Al$_5$Co$_2$Ta (I4/mmm); EAM (force field) (remark: doubtful: it relaxed to a cell whose proportions differ from the given one's by over 8%); shear modulus (Hill average): 29.54 GPa; Young's modulus (Hill average): 82.01 GPa; elastic constant C11: 150.7 GPa; elastic constant C12: 129.1 GPa; elastic constant C13: 115.8 GPa; elastic constant C33: 117.8 GPa
HfZrCuSi4 (Cmcm); HSE (remark: doubtful: it includes the strain energy of another functional's geometry); formation energy: -0.58 eV/atom
Sr$_2$GeO$_4$ (strontium orthogermanate) (P2$_1$/c); AM05; calculated widest gap near the Fermi level: 3.761 eV; calculated gap between filled and empty levels: 3.761 eV
Pt2Zn3Sn2 (P63/mmc), Ag substituting for Zn (9-fold site), 1 in 18; r²SCAN+SOC; density of states within about 0.4 eV of the Fermi level: 0.269 states/eV per atom